First-principles data

compound & space group & case & functional & lattice constant a [Å] & lattice constant b [Å] & lattice constant c [Å] & mean distance from the doped site to its 4 nearest neighbours [Å] & change in volume per atom [%] \\
\hline
monoclinic Cu$_{3}$PSSe$_{3}$ & Cm & tellurium-on-selenium substitution (site 1 of 2), site fraction 1/12 & r²SCAN & 7.678 & 7.728 & 6.552 & 2.521 & 1.548 \\